{"compound": "beta-silicon nitride", "space_group": "P6_3/m, hexagonal", "system": "Li_Si, charge -3", "method": "hybrid DFT (HSE06)", "remark": "its small supercell probably lowers the symmetry", "nearest-neighbor Li–N distance (4 N atoms) [Å]": 1.89, "Li–N bond-stretching force constant (4 nearest N neighbours) [eV/Å²]": 4.1}